With DFT-PBEsol, we obtain for tetragonal FeGa<sub>5</sub>La (P4/mmm, #123) (remark: not the ground state; doubtful) an average DOS within approximately ±0.2 eV of the Fermi level of 0.486 states/eV per atom, a modulus of rigidity (Hill average) of 57.58 GPa, a Hill-averaged Young's modulus of 142.2 GPa, an elastic tensor component C<sub>11</sub> of 169.4 GPa, an elastic tensor component C<sub>12</sub> of 43.37 GPa and an elastic tensor component C<sub>13</sub> of 54.02 GPa.

With DFT (r2SCAN), we obtain for Mo2CoB2 (Immm) (-0.5% biaxial strain in the (001) plane) an average DOS within approximately ±0.2 eV of the Fermi level of 0.520 states/eV per atom, an E(ε) − E(0) of 1.074 meV atom⁻¹ and an average in-plane normal stress (+ tensile, − compressive) of -3.398 GPa.

Calculations on rhombohedral F<sub>6</sub>NaRh (R-3, #148) (-0.8% biaxial strain parallel to (0001)) with DFT-PBEsol yield a net spin moment of 0.25 μB/atom.

With rVV10, we obtain for monoclinic Mo<sub>3</sub>S<sub>4</sub>SeTe (Cm, #8) a bulk modulus K of 51 GPa.